DFT results

DFT (PBEsol) gives Y₂MnZrS₆ (R3) (parallel (FM) spin order) a net magnetic moment of 0.50 μB per atom.
DFT (PBEsol) predicts that NiAg₃ (P4/nmm) (constrained to the NiPt₃ lattice) has a net magnetic moment of 0.10 μB per atom.
r2SCAN meta-GGA gives Ru₂CoPt₄Cu (P4/mmm) ((001) in-plane biaxial strain of -1.5%) a net magnetic moment of 0.73 μB per atom.
DFT (PBEsol) gives TbPdC₂ (Amm2) (constrained to the TbNiC₂ lattice) a net magnetic moment of 1.47 μB per atom.